With r²SCAN, we obtain for an O atom (bonded to 2 Ga and 1 Zn; 3.11 Å from the defect) at interstitial H (charge -1; as a hydroxyl; nearest metals Zn at 2.4 Å, Ga at 2.6 Å, In at 2.6 Å, In at 2.7 Å and Ga at 2.9 Å) in a-InGaZnO4 (low density, 5.24 g/cc) (remark: not checked against measurements; a learned potential made the glass; metals trap two of the electrons, and in HSE06 such forms are almost never as stable as charge +1; without the cell's charged background, about 0.2 eV higher per unit of positive charge; with the core hole its sign may differ) a ΔE_B(O 1s, initial state) with respect to the pristine-film O average of 0.27 eV and an initial-state contribution to the O 1s binding energy shift, referenced to the same atom with no defect present of 0.23 eV.
Calculations on SiH2(NEt2)2 adsorbed on amorphous SiO2 with 4.1 OH per nm² (coverage 0.69 per nm², intact) with r2SCAN+rVV10 (remark: one small patch, and a learned potential made the glass; the surface is metastable, as it has a lower form) yield a q_ads (Bader, net) of 0.12 e and an adsorption-induced vacuum level shift of -0.28 eV.